DFT results

With ωB97X-D3(BJ), we obtain for the transition state of the gas-phase protolysis Pt(MeCp)(CH3)(NH2)2 + NH3 → Pt(MeCp)(NH2)3 + CH4 (singlet path) an imaginary frequency ν‡ (absolute value) of 1558 cm-1 and a total Hirshfeld charge of the reactant 1 fragment of -0.02 e.